First-principles data

| Compound | Symmetry | Case | Method | Remark | Result |
|---|---|---|---|---|---|
| monoclinic ordered Sn0.4Ge0.6S0.2Se0.8 | Cm | substitutional Tl impurity at the Sn site (next to 6 Se), 1 out of 6 | WC | - | calculated electronic gap between occupied and empty levels 0.000 eV |
| tetragonal HfZrBi | I4mm | (110) face, film thickness 5.3 Å | TM | - | WF 3.90 eV |
| LaFe3Ge2 | P63/mmc | neutral La-on-Fe antisite (7-fold site), 36-atom cell | HSE12 | doubtful | M_tot per cell 45.65 Bohr magnetons |
| orthorhombic MoSTe | Pnma | substitutional N impurity at the S site, 1 out of 8 | PET-OMat-S+D3(BJ) (machine-learned potential) | - | substitution energy 1.88 eV |
| orthorhombic Pd13In3 | Amm2 | neutral Pd vacancy (site 5 of 7), 32-atom supercell, Pd-rich conditions | r²SCAN+D3(BJ)-ATM | - | energy of formation 1.38 eV |
| trigonal V2W7 | P-3m1 | (10-10) face, film thickness 15.2 Å | optB88-vdW | - | average DOS within approximately ±0.2 eV of the Fermi level 0.585 states/eV per atom |
| orthorhombic Ga2AlN2P | Imm2 | - | PET-MAD-S 1.6 (machine-learned potential) | - | lowest optical phonon frequency at Γ (imaginary shown as negative) 162.7 cm⁻¹ |
| trigonal In5GaAs4Sb2 | P3m1 | substitutional Sn impurity at the As site (site 1 of 4), 1 out of 12 | DFT-LDA | doubtful: it includes the strain energy of another functional's geometry | substitution energy 1.03 eV |
| monoclinic Sc3Au2Zn4 | C2/m | - | LDA (VWN) | - | average DOS within approximately ±0.4 eV of the Fermi level 0.657 states/eV per atom |
| MgSc2Au4In | - | (11-20) film, about 12 Å thick ({110} on the underlying cubic axes), with Sn for the outermost In | HSE | - | calculated electronic band gap 0.00 eV |
| orthorhombic TiTa5W6 | Immm | (001) face, film thickness 13.6 Å | r²SCAN+SOC | - | average DOS within approximately ±0.2 eV of the Fermi level 0.958 states/eV per atom |
| orthorhombic ordered AlAs0.2Sb0.8 | Imm2 | - | r²SCAN+rVV10 | - | calculated smallest valence-to-conduction band gap at the same k-point 1.250 eV |